| Crystal | Space group | Case | Method | Remark | Result |
|---|---|---|---|---|---|
| ordered Ba<sub>1.5</sub>Sr<sub>0.5</sub>Sn | #72 | p-type transport | r2SCAN + spin-orbit coupling | The undoped crystal's own electrons and holes change the coefficient by 10 μV/K or more up to 10¹⁸ per cm³ at 300 K, up to 10¹⁹ at 600 K and up to 10²⁰ at 900 K, and the second set's often at heavier doping and lower temperature too. Those values hang on the gap, and on giving electrons and holes the same relaxation time. r2SCAN usually makes a gap too narrow | Seebeck coefficient at 900 K (doping 1e+18 per cm³) 14 μV/K; Seebeck coefficient at 900 K (doping 1e+19 per cm³) 55 μV/K |
| Heusler LiAg<sub>2</sub>In | - | CB electrons | HSE06 + spin-orbit coupling | - | Seebeck coefficient at 900 K (doping 1e+18 per cm³) 1 μV/K; Seebeck coefficient at 900 K (doping 1e+19 per cm³) 1 μV/K; Seebeck coefficient at 900 K (doping 1e+20 per cm³) 1 μV/K; Seebeck coefficient at 900 K (doping 1e+21 per cm³) 1 μV/K |
| LaPdAs | #194 | CB electrons | HSE06 + spin-orbit coupling | - | Seebeck coefficient at 900 K (doping 1e+18 per cm³) 5 μV/K; Seebeck coefficient at 900 K (doping 1e+19 per cm³) 4 μV/K |
| FeTa<sub>2</sub>S<sub>6</sub> | #8 | CB electrons | HSE06 + spin-orbit coupling | - | Seebeck coefficient at 900 K (doping 1e+18 per cm³) -836 μV/K; Seebeck coefficient at 900 K (doping 1e+19 per cm³) -638 μV/K; Seebeck coefficient at 900 K (doping 1e+20 per cm³) -439 μV/K; Seebeck coefficient at 900 K (doping 1e+21 per cm³) -244 μV/K |
| Hf<sub>2</sub>Ru<sub>3</sub>Sb<sub>2</sub> | #160 | CB electrons | HSE06 + spin-orbit coupling | - | Seebeck coefficient at 900 K (doping 1e+18 per cm³) 233 μV/K; Seebeck coefficient at 900 K (doping 1e+19 per cm³) -627 μV/K; Seebeck coefficient at 900 K (doping 1e+20 per cm³) -490 μV/K; Seebeck coefficient at 900 K (doping 1e+21 per cm³) -293 μV/K |
| 6H-ZnS | P63mc | holes | HSE06 + spin-orbit coupling | - | Seebeck coefficient at 900 K (doping 1e+18 per cm³) 719 μV/K; Seebeck coefficient at 900 K (doping 1e+19 per cm³) 521 μV/K; Seebeck coefficient at 900 K (doping 1e+20 per cm³) 326 μV/K; Seebeck coefficient at 900 K (doping 1e+21 per cm³) 152 μV/K |
| La<sub>5</sub>B<sub>4</sub>N<sub>9</sub> | #57 | CB electrons | HSE06 | - | Seebeck coefficient at 900 K (doping 1e+18 per cm³) -695 μV/K; Seebeck coefficient at 900 K (doping 1e+19 per cm³) -496 μV/K; Seebeck coefficient at 900 K (doping 1e+20 per cm³) -300 μV/K; Seebeck coefficient at 900 K (doping 1e+21 per cm³) -114 μV/K |
| Ba2Mg(BO3)2 | R-3m | electrons | HSE06 + spin-orbit coupling | - | Seebeck coefficient at 900 K (doping 1e+18 per cm³) -719 μV/K; Seebeck coefficient at 900 K (doping 1e+19 per cm³) -521 μV/K; Seebeck coefficient at 900 K (doping 1e+20 per cm³) -326 μV/K; Seebeck coefficient at 900 K (doping 1e+21 per cm³) -150 μV/K |
| Sr<sub>2</sub>BiGaO<sub>6</sub> | #87 | p-type transport | HSE06 + spin-orbit coupling | - | Seebeck coefficient at 900 K (doping 1e+18 per cm³) 866 μV/K; Seebeck coefficient at 900 K (doping 1e+19 per cm³) 668 μV/K; Seebeck coefficient at 900 K (doping 1e+20 per cm³) 469 μV/K; Seebeck coefficient at 900 K (doping 1e+21 per cm³) 272 μV/K |
| double perovskite Ba<sub>2</sub>LuSbO<sub>6</sub> | - | p-type transport | HSE06 + spin-orbit coupling | - | Seebeck coefficient at 900 K (doping 1e+18 per cm³) 864 μV/K; Seebeck coefficient at 900 K (doping 1e+19 per cm³) 665 μV/K; Seebeck coefficient at 900 K (doping 1e+20 per cm³) 467 μV/K; Seebeck coefficient at 900 K (doping 1e+21 per cm³) 270 μV/K |
| C<sub>4</sub>H<sub>14</sub>F<sub>5</sub>N<sub>2</sub>Sc | #72 | p-type transport | HSE06 + spin-orbit coupling | The holes are so heavy that they may hop rather than move in bands, which the calculation assumes | Seebeck coefficient at 900 K (doping 1e+18 per cm³) 832 μV/K; Seebeck coefficient at 900 K (doping 1e+19 per cm³) 633 μV/K; Seebeck coefficient at 900 K (doping 1e+20 per cm³) 434 μV/K; Seebeck coefficient at 900 K (doping 1e+21 per cm³) 232 μV/K |
| Ca(HF2)2 | Fddd | holes | HSE06 + spin-orbit coupling | The holes are so heavy that they may hop rather than move in bands, which the calculation assumes | Seebeck coefficient at 900 K (doping 1e+18 per cm³) 923 μV/K; Seebeck coefficient at 900 K (doping 1e+19 per cm³) 724 μV/K; Seebeck coefficient at 900 K (doping 1e+20 per cm³) 526 μV/K; Seebeck coefficient at 900 K (doping 1e+21 per cm³) 330 μV/K |
| fluoborite (Mg<sub>3</sub>(BO<sub>3</sub>)F<sub>3</sub>) | - | p-type transport | HSE06 + spin-orbit coupling | The holes are so heavy that they may hop rather than move in bands, which the calculation assumes | Seebeck coefficient at 900 K (doping 1e+18 per cm³) 961 μV/K; Seebeck coefficient at 900 K (doping 1e+19 per cm³) 762 μV/K; Seebeck coefficient at 900 K (doping 1e+20 per cm³) 564 μV/K; Seebeck coefficient at 900 K (doping 1e+21 per cm³) 364 μV/K |
| BaRh<sub>2</sub>Si<sub>9</sub> | #15 | CB electrons | HSE06 + spin-orbit coupling | - | Seebeck coefficient at 900 K (doping 1e+18 per cm³) 81 μV/K; Seebeck coefficient at 900 K (doping 1e+19 per cm³) 16 μV/K |
| hexagonal GeSb4Te7 | P-3m1 | electrons | HSE06 + spin-orbit coupling | - | Seebeck coefficient at 900 K (doping 1e+20 per cm³) -164 μV/K |
| CaMgSi | Pnma | holes | r2SCAN + spin-orbit coupling | The undoped crystal's own electrons and holes change the coefficient by 10 μV/K or more up to 10¹⁸ per cm³ at 300 K, up to 10¹⁹ at 600 K and up to 10²⁰ at 900 K, and the second set's often at heavier doping and lower temperature too. Those values, of which some even have their sign reversed, hang on the gap, and on giving electrons and holes the same relaxation time. r2SCAN usually makes a gap too narrow. HSE06 gives these bands a gap of 0.29 eV | Seebeck coefficient at 900 K (doping 1e+19 per cm³) 2 μV/K |
| Bi<sub>7</sub>Ta<sub>3</sub>O<sub>18</sub> | #12 | CB electrons | HSE06 | - | Seebeck coefficient at 900 K (doping 1e+18 per cm³) -686 μV/K; Seebeck coefficient at 900 K (doping 1e+19 per cm³) -488 μV/K; Seebeck coefficient at 900 K (doping 1e+20 per cm³) -294 μV/K; Seebeck coefficient at 900 K (doping 1e+21 per cm³) -117 μV/K |
| RhBr3 | C2/m | holes | HSE06 + spin-orbit coupling | - | Seebeck coefficient at 900 K (doping 1e+18 per cm³) 801 μV/K; Seebeck coefficient at 900 K (doping 1e+19 per cm³) 603 μV/K; Seebeck coefficient at 900 K (doping 1e+20 per cm³) 405 μV/K; Seebeck coefficient at 900 K (doping 1e+21 per cm³) 207 μV/K |
| margarite-2M1 (CaAl<sub>4</sub>Si<sub>2</sub>O<sub>10</sub>(OH)<sub>2</sub>) | - | CB electrons | HSE06 + spin-orbit coupling | - | Seebeck coefficient at 900 K (doping 1e+18 per cm³) -528 μV/K; Seebeck coefficient at 900 K (doping 1e+19 per cm³) -332 μV/K; Seebeck coefficient at 900 K (doping 1e+20 per cm³) -150 μV/K |
| ThCr<sub>2</sub>B<sub>6</sub> | #71 | p-type transport | HSE06 + spin-orbit coupling | - | Seebeck coefficient at 900 K (doping 1e+18 per cm³) 13 μV/K; Seebeck coefficient at 900 K (doping 1e+19 per cm³) 13 μV/K; Seebeck coefficient at 900 K (doping 1e+20 per cm³) 13 μV/K; Seebeck coefficient at 900 K (doping 1e+21 per cm³) 13 μV/K |
| Ca<sub>3</sub>Al<sub>2</sub>Ge<sub>2</sub> | #71 | p-type transport | HSE06 + spin-orbit coupling | - | Seebeck coefficient at 900 K (doping 1e+20 per cm³) -4 μV/K |
| As<sub>8</sub>Te<sub>9</sub> | #166 | p-type transport | r2SCAN + spin-orbit coupling | The undoped crystal's own electrons and holes change the coefficient by 10 μV/K or more up to 10¹⁹ per cm³ at 300 K, up to 10²⁰ at 600 K and up to 10²⁰ at 900 K, and the second set's often at heavier doping and lower temperature too. Those values, of which some even have their sign reversed, hang on the overlap, and on giving electrons and holes the same relaxation time. r2SCAN can close a real gap. HSE06 gives these bands no gap | Seebeck coefficient at 900 K (doping 1e+18 per cm³) -34 μV/K; Seebeck coefficient at 900 K (doping 1e+19 per cm³) -29 μV/K; Seebeck coefficient at 900 K (doping 1e+20 per cm³) 24 μV/K |
| KCuThS<sub>3</sub> | #63 | p-type transport | HSE06 + spin-orbit coupling | - | Seebeck coefficient at 900 K (doping 1e+18 per cm³) 824 μV/K; Seebeck coefficient at 900 K (doping 1e+19 per cm³) 626 μV/K; Seebeck coefficient at 900 K (doping 1e+20 per cm³) 428 μV/K; Seebeck coefficient at 900 K (doping 1e+21 per cm³) 234 μV/K |
| Cu9SbAs2S12 | I-42m | electrons | r2SCAN + spin-orbit coupling | The undoped crystal's own electrons and holes change the coefficient by 10 μV/K or more up to 10²⁰ per cm³ at 300 K, up to 10²⁰ at 600 K and up to 10²¹ at 900 K, and the second set's often at heavier doping and lower temperature too. Those values, of which some even have their sign reversed, hang on the overlap, and on giving electrons and holes the same relaxation time. r2SCAN can close a real gap. HSE06 gives these bands a gap of 0.62 eV | Seebeck coefficient at 900 K (doping 1e+20 per cm³) 8 μV/K |
| Ga<sub>2</sub>S<sub>3</sub> | #166 | p-type transport | r2SCAN + spin-orbit coupling | The undoped crystal's own electrons and holes change the coefficient by 10 μV/K or more up to 10¹⁹ per cm³ at 600 K and up to 10²⁰ at 900 K, and the second set's often at heavier doping and lower temperature too. Those values, of which some even have their sign reversed, hang on the gap, and on giving electrons and holes the same relaxation time. r2SCAN usually makes a gap too narrow. HSE06 gives these bands a gap of 1.01 eV | Seebeck coefficient at 900 K (doping 1e+19 per cm³) 3 μV/K |
| ZrSiTe | #129 | p-type transport | r2SCAN + spin-orbit coupling | The undoped crystal's own electrons and holes change the coefficient by 10 μV/K or more up to 10²¹ per cm³ at 300 K, up to 10²¹ at 600 K and up to 10²¹ at 900 K, and the second set's often at heavier doping and lower temperature too. Those values, of which some even have their sign reversed, hang on the overlap, and on giving electrons and holes the same relaxation time. r2SCAN can close a real gap. HSE06 gives these bands no gap | Seebeck coefficient at 900 K (doping 1e+21 per cm³) -2 μV/K |